Calculated properties

low-density amorphous InGaZnO4 (5.53 g/cm³), Ga atom (bonded to 4 O; 2.61 Å from the defect) at an O vacancy (charge +2; the missing O was bonded to 1 In, 1 Ga and 1 Zn; nearest metals Ga at 2.0 Å, Zn at 2.1 Å, In at 2.3 Å, Ga at 2.6 Å and Ga at 3.3 Å) / r²SCAN (remark: not checked against measurements; a learned potential made the glass; includes a lasting rearrangement of the glass; without the cell's charged background, about 0.2 eV higher per unit of positive charge; with the core hole its sign may differ) / initial-state ΔBE(Ga 1s) vs. the Ga mean in the defect-free film 0.32 eV / Ga 1s binding energy shift in the initial-state approximation, relative to the same atom without the defect -0.15 eV